Simulation summary

La-Ni-In compound LaNi2In (R-3m, no. 166)
functional: PBEsol
cell volume per atom: 19.4 Å^3/atom

Zn4SSe2Te (Amm2, no. 38)
functional: PBEsol
cell volume per atom: 22.9 Å^3/atom

yttrium niobium nitride (YNbN2) (Pnma, no. 62)
functional: SevenNet-0 (machine-learned potential)
cell volume per atom: 12.9 Å^3/atom

zinc copper sulfide (ZnCuS2) (P-4m2, no. 115)
functional: PET-OMAD-S (machine-learned potential)
cell volume per atom: 18.0 Å^3/atom

cadmium mercury telluride (CdHg2Te3) (F222, no. 22)
functional: r2SCAN
cell volume per atom: 28.2 Å^3/atom

ScZr2Zn6 (P6/mmm)
functional: PBEsol
cell volume per atom: 16.6 Å^3/atom

ruthenium palladium arsenide (RuPdAs) (F-43m, no. 216)
functional: optB86b-vdW
cell volume per atom: 16.0 Å^3/atom

Mg2Zn3STe4 (R3m)
functional: LDA
cell volume per atom: 27.6 Å^3/atom

scandium vanadium oxide (Sc2V3O8) (C2/m, no. 12)
functional: SevenNet-0 (machine-learned potential)
cell volume per atom: 11.4 Å^3/atom

calcium magnesium vanadium oxide (CaMgV4O10) (Amm2, no. 38)
functional: CHGNet 0.3.0 (machine-learned potential)
cell volume per atom: 14.1 Å^3/atom

V-Ru compound V3Ru (Fm-3m, no. 225)
functional: r2SCAN+SOC
cell volume per atom: 13.1 Å^3/atom

Cs4BaCaCl4IBr3 (Amm2)
functional: MACE-MPA-0 (machine-learned potential)
cell volume per atom: 43.7 Å^3/atom